Computed values

Calculations on Sr2SO (Pmma, orthorhombic) with WC yield a ΔHf of -2.47 eV atom⁻¹.
Calculations on Cr5NiTe8 (P2/m) (-0.5% biaxial strain in the (001) plane) with PBEsol yield a net magnetic moment μ of 1.01 μ_B/atom.
With r2SCAN+rVV10, we obtain for Sn2Cd2SeTe3 (P3m1, trigonal) (remark: doubtful: this method may have relaxed the cell to another structure than the given one) a ΔHf of -0.21 eV atom⁻¹.
With PET-MAD-S 1.6 (machine-learned potential), we obtain for PdCu4Mg3Zn (Fmm2) a VRH shear modulus G of 35.72 GPa, an E_Hill of 94.11 GPa, a Poisson's ratio (Voigt–Reuss–Hill average) of 0.317, a speed of sound (longitudinal, polycrystalline) of 4.560 km s⁻¹, a vt (polycrystal) of 2.359 km s⁻¹ and a θD^el of 323.6 K.
With HSE06, we obtain for CsOsF6 (R-3m) (-0.5% uniaxial strain along [1-100]) a calculated energy gap of 3.65 eV.
With WC, we obtain for PbCa3O4 (Pm-3m) an elastic tensor component C44 of 57.16 GPa, a Poisson's ratio (Voigt–Reuss–Hill average) of 0.261, a speed of sound (longitudinal, polycrystalline) of 5.936 km s⁻¹, a vt (polycrystal) of 3.374 km s⁻¹ and a θD^el of 455.6 K.
With LDA, we obtain for MoF6 (Im-3m, cubic) (at 6 GPa) an elastic tensor component C11 of 195.4 GPa, an elastic tensor component C12 of 13.69 GPa and an elastic tensor component C44 of -16.46 GPa.
Calculations on MgTiO3 (R32, rhombohedral) (R32-type order, 75% pairs of dissimilar atoms) with SCAN+rVV10 (remark: doubtful: it includes the strain energy of another functional's geometry) yield an energy relative to the R-3 ordering with 25% unlike pairs of 50.91 meV atom⁻¹.